First-principles data

Zr2CrMnCo2 (Cmcm) (+3% biaxial strain in the (100) plane) was studied in HSEsol, where its net magnetic moment μ equals 1.2 μB per atom.
Within DFT (r2SCAN), Fe5Co2Ni (R3m, no. 160) ((0001) biaxial strain, ε = +3.6%) is found to have a net magnetic moment μ of 2.4 μB per atom.
Fe7Co3PdNi3 (P4mm, no. 99) was studied in DFT (r2SCAN), where its net magnetic moment μ equals 2.0 μB per atom.
ErSeBr (Pmmn, no. 59) (keeping the ErSeI lattice) was studied in HSE06+D3(BJ), where its net magnetic moment μ equals 1.0 μB per atom.